Simulation summary

formula, space group, case, functional, computed smallest valence-to-conduction band gap at the same k-point [eV]
InB3AsPSb2, I212121, -, HSE12s, 0.539
Al4InN2P3, R3m, (0001) in-plane biaxial strain of +1%, GW (G0W0 from r2SCAN), 0.981